First-principles data

Calculations on gaseous SeH(NHMe) (name: hydrido(methylamido)selenium) with binary-encounter-Bethe (BEB) theory on Hartree-Fock orbitals with an ωB97M-V threshold (remark: this method missed its lab check) yield a total electron-impact ionization cross section at the peak of 9.58 Å².